Relaxed structures from a DFT study of the reaction Ru(chd)(CO)3* → Ru(chd)(CO)2* + CO* on Ru(10-15) precovered with 5.9 NH per nm²

They can include metastable forms and reference structures, such as a clean host or a free molecule. Learned potentials proposed many of the starting structures, and made any amorphous part.

A slab (H10N10Ru100), relaxed in rev-vdW-DF2 with the first 50 atoms held:
120
Lattice="14.2115 0 0 -6.4626 11.9131 0 0 0 27.5" pbc="T T F"
Ru 7.378 0.919 6
Ru 6.086 3.301 6
Ru 4.793 5.684 6
Ru 3.501 8.067 6
Ru 2.208 10.449 6
Ru 0.273 0.148 6.134
Ru -1.02 2.53 6.134
Ru -2.312 4.913 6.134
Ru -3.605 7.296 6.134
Ru -4.897 9.678 6.134
Ru 4.793 1.058 6.803
Ru 3.501 3.441 6.803
Ru 2.208 5.824 6.803
Ru 0.916 8.206 6.803
Ru -0.377 10.589 6.803
Ru 11.899 0.287 6.937
Ru 10.607 2.67 6.937
Ru 9.314 5.053 6.937
Ru 8.022 7.435 6.937
Ru 6.729 9.818 6.937
Ru 2.208 1.198 7.607
Ru 0.916 3.581 7.607
Ru -0.377 5.963 7.607
Ru -1.669 8.346 7.607
Ru -2.962 10.729 7.607
Ru 9.314 0.427 7.741
Ru 8.022 2.81 7.741
Ru 6.729 5.192 7.741
Ru 5.437 7.575 7.741
Ru 4.144 9.957 7.741
Ru -0.377 1.338 8.41
Ru -1.669 3.72 8.41
Ru -2.962 6.103 8.41
Ru -4.254 8.485 8.41
Ru -5.547 10.868 8.41
Ru 6.729 0.567 8.544
Ru 5.437 2.949 8.544
Ru 4.144 5.332 8.544
Ru 2.852 7.714 8.544
Ru 1.559 10.097 8.544
Ru 11.25 1.477 9.214
Ru 9.957 3.86 9.214
Ru 8.665 6.242 9.214
Ru 7.372 8.625 9.214
Ru 6.08 11.008 9.214
Ru 4.144 0.706 9.348
Ru 2.852 3.089 9.348
Ru 1.559 5.471 9.348
Ru 0.267 7.854 9.348
Ru -1.026 10.237 9.348
Ru 8.685 1.618 10.041
Ru 7.367 4.012 10.016
Ru 6.086 6.376 10.006
Ru 4.805 8.777 10.048
Ru 3.493 11.149 10.019
Ru 1.553 0.861 10.133
Ru 0.283 3.212 10.129
Ru -1.019 5.629 10.127
Ru -2.324 7.992 10.135
Ru -3.592 10.37 10.122
Ru 6.067 1.758 10.793
Ru 4.763 4.139 10.799
Ru 3.5 6.516 10.785
Ru 2.187 8.911 10.789
Ru 0.912 11.275 10.779
Ru 13.2 0.993 10.934
Ru 11.873 3.347 10.938
Ru 10.603 5.751 10.938
Ru 9.316 8.135 10.932
Ru 7.994 10.506 10.939
Ru 3.446 1.883 11.575
Ru 2.167 4.266 11.622
Ru 0.88 6.637 11.621
Ru -0.426 9.007 11.599
Ru -1.717 11.425 11.611
Ru 10.596 1.154 11.826
Ru 9.326 3.468 11.846
Ru 6.704 8.307 11.832
Ru 5.458 10.622 11.823
Ru 8.059 5.909 11.876
Ru -0.368 4.432 12.309
Ru -4.237 11.575 12.302
Ru 1.023 2.095 12.36
Ru -1.558 6.827 12.378
Ru -2.88 9.262 12.376
Ru 6.635 3.612 12.509
Ru 3.991 8.335 12.496
Ru 7.854 1.183 12.565
Ru 5.24 5.953 12.606
Ru 2.682 10.671 12.596
Ru 12.601 2.266 13.212
N 8.261 4.439 13.241
Ru 11.344 4.55 13.196
Ru 2.831 6.163 13.237
N 6.888 6.866 13.21
Ru 10.129 7.038 13.219
Ru 1.533 8.541 13.237
Ru 8.707 9.399 13.191
N 4.316 11.576 13.17
Ru 7.48 11.705 13.209
Ru 4.128 3.811 13.328
Ru 0.23 10.946 13.258
Ru 5.461 1.387 13.352
N 10.6 2.65 13.42
N 6.714 9.816 13.425
N 0.064 1.571 14.041
N -2.437 6.253 14.098
N -3.841 8.843 14.097
H 4.635 11.743 14.134
H 8.586 4.594 14.205
H 7.181 7.044 14.178
H 10.071 2.367 14.255
H 6.193 9.529 14.263
N 7.056 0.665 14.384
N 4.619 2.553 14.676
H 0.493 1.801 14.945
H -1.989 6.446 15.001
H -3.434 9.118 14.999
H 7.377 0.816 15.346
H 4.975 2.757 15.62
